Simulation summary

At the HSE06 hybrid DFT level, Ga2BNP2 (Cm) shows a heat of formation of -0.35 eV per atom.
According to r2SCAN meta-GGA, ScZrRu2 (P4/mmm) has a heat of formation of -0.72 eV per atom.
At the MACE-MPA-0 (machine-learned potential) level, Rb2NaLiZn2O4 (Cm) shows a heat of formation of -1.48 eV per atom.
At the optB88-vdW level, ReWSe3Te (P3m1) shows a heat of formation of -0.19 eV per atom.
According to PET-OMAD-S+D3(BJ) (machine-learned potential), ordered AlP0.2Sb0.8 (R3m) has a heat of formation of -0.08 eV per atom.
At the SCAN+rVV10 level, TiIrSi (P-62m) shows a heat of formation of -1.11 eV per atom.
According to BLYP, AlLaPt (P4/nmm) (remark: doubtful: it includes the strain energy of another functional's geometry) has a heat of formation of -1.08 eV per atom.
At the LAK level, Co2CuSi2 (P4/mbm) (remark: doubtful: it includes the strain energy of another functional's geometry) shows a heat of formation of -0.13 eV per atom.